Simulation summary

* tetragonal strontium titanium oxide (space group No. 140), Au at the Ti position, charge -2, spin 1/2, about C1 symmetry, nucleus: O with 1 Ti at 1.84 Å, 1 Au at 2.10 Å and 4 Sr at 2.59 to 2.97 Å, 2.1 Å from the atom with the most spin, mean of 4 alike: HSE06 hybrid DFT (remark: this charge is never the stable one; some of the distortion may be the host's own) net p spin on the atom (in its PAW sphere) 0.071 electrons
* diffusion of the pair of substitutional S and a vacancy on Al sites along the Σ5 (310)[001] symmetric tilt grain boundary in CsCl-type RuAl: DFT (PBEsol) (remark: not checked against measurements; a lower path may exist) migration barrier (along [001]) 1.82 eV
* zirconium orthosilicate (ZrSiO4) (space group No. 141), vacant Si site, Q = 0, S = 1, ~C1: HSE06 hybrid DFT (remark: such values missed their lab check; a lower, rearranged state exists; the state is in doubt; not corrected for spin contamination) zero-field splitting D (spin-spin part only) 55735 MHz, size of the zero-field splitting E (spin-spin part only) 279 MHz
* reactant complex of the gas-phase oxidative addition Rh(C2H4)(acac) + H2S → RhH(C2H4)(acac)(SH), singlet; acac: acetylacetonate: PW6B95-D3(BJ)//ωB97X-D3(BJ) (remark: not checked against measurements) enthalpy at 298 K relative to the separated reactants -122.1 kJ/mol